DFT results

InS [R3m]
functional: r²SCAN
dimensionless Fröhlich coupling strength for electrons: 0.948
stabilisation energy of the electron polaron: 25 meV
electron effective mass including polaronic renormalisation: 0.39 mₑ
Fröhlich coupling constant α for holes: 1.75
hole polaron stabilization energy: 49 meV
average LO phonon energy: 27 meV

β-Y2Si2O7 [C2/m], electrons
functional: r2SCAN + spin-orbit coupling
absolute Seebeck coefficient S(T = 900 K) at doping level N = 1e+18 cm⁻³: -571 μV K⁻¹
absolute Seebeck coefficient S(T = 900 K) at doping level N = 1e+19 cm⁻³: -374 μV K⁻¹
absolute Seebeck coefficient S(T = 900 K) at doping level N = 1e+20 cm⁻³: -192 μV K⁻¹
absolute Seebeck coefficient S(T = 900 K) at doping level N = 1e+21 cm⁻³: -81 μV K⁻¹

Pb2NbO2(SeO3)2Cl [P21]
functional: r²SCAN
static εr: 23.1

In2Se2S [I41md]
functional: r2SCAN and r2SCAN+rVV10
static εr: 7.9

CsBC3BrF9 [P213]
functional: r²SCAN
first moment of the normalized cesium partial phonon density of states: 51 cm⁻¹
first moment of the normalized boron partial phonon density of states: 843 cm⁻¹
first moment of the normalized carbon partial phonon density of states: 922 cm⁻¹
first moment of the normalized bromine partial phonon density of states: 116 cm⁻¹
first moment of the normalized fluorine partial phonon density of states: 361 cm⁻¹

ordered Mg0.5Zn0.5Te [Pmc21]
functional: r2SCAN+rVV10 and r2SCAN
stiffness matrix element C11: 69.1 GPa
stiffness matrix element C12: 34.2 GPa
stiffness matrix element C13: 27.0 GPa
stiffness matrix element C22: 69.8 GPa
stiffness matrix element C23: 29.9 GPa
stiffness matrix element C33: 80.4 GPa

NaCa2IO6 [P21/c], evaluated at temperature T = 600 K
functional: r²SCAN
cubic-to-harmonic force ratio in percent at classical thermal displacements: 20
Γ_4ph as a percentage of Γ_total for heat-carrying phonons: 19
tunnelling contribution as a percentage of thermal conductivity: 38

ordered W0.5Mo0.5O3 [Amm2]
functional: r²SCAN
remark: without LO-TO splitting
ω_max(Γ): 985 cm⁻¹

Y2HfO5 [Cmcm], at 300 K
functional: r²SCAN
lattice thermal conductivity along the a axis: 11 W/m-K
phonon thermal conductivity along b: 7.3 W/m-K
phonon thermal conductivity parallel to c: 12 W/m-K

LaCuFeO4(O2) [P1]
functional: r2SCAN+U and HSE06
effective e33 along the optimum direction: 0.80 C/m²
effective d33 along the optimum direction: 12.0 pC/N
maximum piezoelectric strain constant in shear: 24.2 pC/N
absolute value of the hydrostatic piezoelectric charge coefficient: 7.2 pC/N
maximum longitudinal piezoelectric voltage coefficient g33*: 100 mV m/N
largest squared electromechanical coupling coefficient for thickness vibration: 6.1 %

Sr4RhTaO8 [Cmmm], at 300 K
functional: r²SCAN
median mean free path of heat-carrying phonons: 8.0 nm
median group velocity of heat-carrying phonons: 3.0 km/s
median phonon lifetime (heat-carrying modes): 2.5 ps

Y2Al3Si2 [C2/m]
functional: r²SCAN
electron-phonon interaction constant λel-ph: 0.27
share of the total EPC constant due to the three lowest-frequency phonon branches: 23 %
superconducting transition temperature: 0.00 K
superconducting Tc from anisotropic theory: 0.00 K
phonon-enhanced Sommerfeld coefficient: 5.6 mJ/(K² mol of formula units)
electronic density of states N(EF) for both spin directions: 0.27 per eV per atom

alpha-KNO3, holes
functional: HSE06 + spin-orbit coupling
remark: The holes are so heavy that they may hop rather than move in bands, which the calculation assumes
absolute Seebeck coefficient S(T = 300 K) at doping level N = 1e+18 cm⁻³: 769 μV K⁻¹
absolute Seebeck coefficient S(T = 300 K) at doping level N = 1e+19 cm⁻³: 570 μV K⁻¹
absolute Seebeck coefficient S(T = 300 K) at doping level N = 1e+20 cm⁻³: 372 μV K⁻¹
absolute Seebeck coefficient S(T = 300 K) at doping level N = 1e+21 cm⁻³: 178 μV K⁻¹

VO(SeO3) [P21/c]
functional: r2SCAN+U
magnetic moment: 0.17 μ_B/atom

LiRh2Si2 [P4/mbm], electrons
functional: HSE06 + spin-orbit coupling
absolute Seebeck coefficient S(T = 600 K) at doping level N = 1e+18 cm⁻³: 2 μV K⁻¹
absolute Seebeck coefficient S(T = 600 K) at doping level N = 1e+19 cm⁻³: 2 μV K⁻¹
absolute Seebeck coefficient S(T = 600 K) at doping level N = 1e+20 cm⁻³: 2 μV K⁻¹
absolute Seebeck coefficient S(T = 600 K) at doping level N = 1e+21 cm⁻³: 0 μV K⁻¹

PbZnF6 [R-3], holes
functional: r2SCAN + spin-orbit coupling
maximum PF/τ at room temperature: 36 ×10¹⁰ W/(m K² s)
maximum PF/τ at 600 K: 49 ×10¹⁰ W/(m K² s)
maximum PF/τ at 900 K: 48 ×10¹⁰ W/(m K² s)